Computed values

Task: estimate the DFT-PBE result for Ga3AlP2As2 (Cm).
Answer: calculated smallest direct gap 1.043 eV